Computed values

Task: estimate the r2SCAN result for monazite-type praseodymium phosphate.
Answer: ion-clamped dielectric constant 3.30, ionic dielectric constant 7.38, refr. index 1.82, birefringence Δn 0.070, reflectivity below the band gap 0.084 and electronic dipole polarizability 7.79 Å³ per formula unit

Task: estimate the r2SCAN result for cubic SrZrO3 [Pm-3m] (remark: has imaginary modes).
Answer: ion-clamped dielectric constant 4.20, refr. index 2.05, birefringence Δn 0.000, reflectivity below the band gap 0.119, electronic dipole polarizability 8.79 Å³ per formula unit and maximum polar LO phonon wavenumber 766 cm^-1